With DFT-r2SCAN, we obtain for the (100) surface of B20 RhSn a vacuum work function of 4.44 eV.
Calculations on delafossite AgInO2 with DFT-HSE06 yield a theoretical energy band gap of 1.56 eV. Experiment gives it a band gap of 1.9 eV (α, delafossite).
With r2SCAN+rVV10, we obtain for Cu2SiSe3 (space group Cc) a theoretical energy band gap of 0.72 eV.
With r2SCAN+rVV10, we obtain for Tl2AlSe2Br (space group Cccm) a net magnetic moment μ of 0.00 Bohr magnetons per atom.
With DFT-PBEsol, we obtain for 1.15 µm of InP, doped to 1e15 cm⁻³ an energy above the parent binary compounds of 0.0 meV/atom.
With DFT-r2SCAN, we obtain for Mg7Ga4B12 (space group R3m) (no spin) a mass density of 3.70 g/cm^3, an E_coh of 4.35 eV per atom and a D(E_F) of 0.216 per eV per atom.
With effective-mass theory with HSE06 parameters and dopant level, we obtain for GaP with 1×10¹³ cm⁻³ Be at +0.6% strain (remark: the next with an even envelope) a splitting ΔE to the next level of 33.5 meV.
With DFT-r2SCAN, we obtain for alarsite (AlAsO4) a net magnetic moment μ of 0.00 Bohr magnetons per atom.